Computed values

r2SCAN run on orthorhombic Sc2Zn3Al3 [Amm2, orthorhombic] finished: spectral width of the hyperbolic regime = 0.00 eV, interband ε_2 averaged over 800–2500 nm = 40
r2SCAN run on triclinic Zr6AgO [P-1, triclinic] finished: spectral width of the hyperbolic regime = 0.00 eV, interband ε_2 averaged over 800–2500 nm = 40
r2SCAN run on orthorhombic Mg3Ni2Cu [Cmmm, orthorhombic] finished: spectral width of the hyperbolic regime = 0.00 eV, interband ε_2 averaged over 800–2500 nm = 24
r2SCAN run on orthorhombic HfZrPd2 [Amm2, orthorhombic] finished: spectral width of the hyperbolic regime = 0.00 eV, interband ε_2 averaged over 800–2500 nm = 44
r2SCAN+rVV10 run on monoclinic TaS2 (tantalum disulphide) [C2/m, monoclinic] finished: spectral width of the hyperbolic regime = 0.43 eV, interband ε_2 averaged over 800–2500 nm = 13
r2SCAN run on V2Ni9Cu [P4/mmm] finished: spectral width of the hyperbolic regime = 0.00 eV, interband ε_2 averaged over 800–2500 nm = 70
r2SCAN run on orthorhombic Sc2HfCuAu2Zn3 [Amm2, orthorhombic] finished: spectral width of the hyperbolic regime = 0.00 eV, interband ε_2 averaged over 800–2500 nm = 33
r2SCAN run on rhombohedral Mg2Ni3Ga2 [R-3m, rhombohedral] finished: spectral width of the hyperbolic regime = 0.00 eV, interband ε_2 averaged over 800–2500 nm = 34